Simulation summary

* Mg₂C₃ (Pnnm), (001) in-plane biaxial strain of -2.4%: DFT-PBEsol volume 12.2 A^3/atom
* LiVTe₂ (P6₃/mmc), (0001) in-plane biaxial strain of +2%: B1WC calculated smallest direct gap 1.082 eV, strain energy 6.017 meV atom⁻¹, average of the two in-plane principal stresses (tension taken as positive) 2.453 GPa
* Ta₈NiSi₃ (P422): DFT (r2SCAN) lowest zone-center optical phonon frequency (negative if imaginary) 105.9 cm-1
* V₆N₂O (P3̄1m): DFT-PBEsol elastic modulus C33 438.7 GPa, elastic modulus C44 105.5 GPa, Poisson's ratio (Hill) 0.283, polycrystalline P-wave velocity 8.162 km/s, transverse sound velocity vt of the polycrystalline aggregate 4.492 km/s, Debye temperature (elastic) 684.8 K
* In3As2P (I-4m2): DFT-PBEsol incompressibility 59 GPa
* Mg3Rh2PdIn3 (P-62m): vdW-DF-C09 calculated band gap Eg 0.00 eV
* SiO₂ (P2₁): DFT (r2SCAN) total (electronic + ionic) dielectric constant 3.9 [experiment: SiO2 (amorphous): static permittivity = 3.9 (298 K)]
* PdIn2 (I4/mcm): DFT (LDA) density of states N(E) averaged over approximately EF ± 0.4 eV 0.391 states/eV per atom
* Sb₂Te₅ (Fdd2), at the lattice parameters of As₂Te₅: DFT (r2SCAN) (remark: doubtful: it relaxed to a cell whose proportions differ from the given one's by over 8%) orientationally averaged electronic relative permittivity εr,∞ 8.815, direction-averaged n(0) 2.969
* HgCd2SSe2 (P3m1): hybrid DFT (HSE06) electron effective mass m* 0.08 m_0
* KCuSe (Cmcm), at the lattice parameters of KCuS: DFT (r2SCAN) total (electronic + ionic) dielectric constant 6.0
* Ag₂CaPbBr₆ (R3): hybrid DFT (HSE06) volume 31.6 A^3/atom
* CaMg₂BiAs (P3m1): DFT-PBEsol directional harmonic mean hole mass ⟨1/mh*⟩⁻¹ 0.175 m_0, shear modulus (VRH average) 29.12 GPa, modulus of elasticity (Hill average) 71.78 GPa, elastic modulus C11 84.37 GPa, elastic modulus C12 31.74 GPa
* SrCaAuSb (I4̄m2): hybrid DFT (HSE06) highest zone-center phonon frequency of the computed cell 191.5 cm-1, mixing enthalpy with respect to Fm3̄m Sr₂AuSb and Fm3̄m Ca₂AuSb 12.79 meV atom⁻¹
* Y₂CF₂ (P3̄m1): DFT-PBEsol calculated band gap Eg 1.05 eV
* LaYPtRh (Amm2): DFT (r2SCAN) volume 23.0 A^3/atom